Relaxed structures from a DFT study of the gas-phase ligand exchange WH2F4 + AlH3 → WH3F3 + AlH2F

They can include metastable forms and fragments. Learned potentials proposed many of the starting structures.

A free molecule (3 F, 3 H and 1 W atoms, singlet), relaxed in ωB97X-D3(BJ):
7
pbc="F F F"
W -0.211 0.064 0.031
F -0.716 -0.463 -1.641
F -2.031 -0.033 0.622
F 0.211 1.119 1.457
H 0.957 0.979 -0.785
H 0.35 -1.394 0.608
H 1.44 -0.272 -0.291

The products' complex (1 Al, 4 F, 5 H and 1 W atoms, singlet), relaxed in ωB97X-D3(BJ):
11
pbc="F F F"
W -0.218 -0.703 -0.686
F 1.34 0.222 0.475
F 0.071 0.575 -1.946
F -1.007 0.851 0.576
F -0.465 -1.85 0.702
H 0.969 -1.691 -1.35
H -0.581 -1.869 -1.827
Al 0.458 1.476 1.44
H 0.405 1.032 2.951
H 0.818 2.909 0.894
H -1.79 -0.951 -1.229

The reactants' complex (1 Al, 4 F, 5 H and 1 W atoms, singlet), relaxed in ωB97X-D3(BJ):
11
pbc="F F F"
W 0.982 -0.09 -0.027
F 0.571 -0.85 1.609
F 0.635 0.786 -1.613
F 1.738 -1.774 -0.388
F 2.754 0.478 -0.24
H 1.07 1.275 0.974
H -0.394 0.926 0.503
Al -1.827 0.027 -0.081
H -0.518 -0.98 -0.595
H -2.562 -0.584 1.166
H -2.448 0.786 -1.307
